DFT results

We ran HSE06+D3(BJ) on a 2D sheet of S₂Se₂SnZr in Pmn2₁ (layer count 1) and found that its ionization potential is 6.7 eV.
We ran HISS on a neutral Cu monovacancy (V_Cu) in Pt-Cu compound Pt₅Cu in P4/mmm (supercell size: 24 atoms) and found that its near-Fermi-level density of states (DOS, window half-width ≈ 0.4 eV) is 0.904 states/eV per atom.
We ran MACE-MPA-0 (machine-learned potential) on the (010) surface of Sr2ZrO4 in Pbam (5.1 Å film) and found that its surface energy γ is 1.1 J/m^2.
We ran PBEsol on the (112̄0) surface plane of millerite (NiS) (4.7 Å slab) and found that its near-Fermi-level density of states (DOS, window half-width ≈ 0.2 eV) is 0.818 states/eV per atom.
When a Pb substitutional on As (Pb_As) (8-fold site) in ordered TaAs₁.₅P₀.₅ in C2/m (substituted fraction x = 1/18) is calculated with PET-OMAD-S (machine-learned potential), the substitution energy is 2.2 eV.
When a neutral Se vacancy (next to 2 Mo and 1 W) in WMo3S4Se4 in Pmm2 (24-atom cell, from the pure elements) is calculated with r2SCAN (remark: doubtful: it includes the strain energy of another functional's geometry), the E_f is 3.0 eV.
When EuIrSn2 in Cmcm is calculated with HISS, the near-Fermi-level density of states (DOS, window half-width ≈ 0.2 eV) is 0.291 states/eV per atom, the spin polarisation of the electronic states near the Fermi level is -5.21 % and the largest local magnetic moment (spin contribution) is 6.953 Bohr magnetons.
We ran PBEsol on Hf₅Te₄ (hafnium telluride) in I4/m and found that its near-Fermi-level density of states (DOS, window half-width ≈ 0.4 eV) is 0.549 states/eV per atom.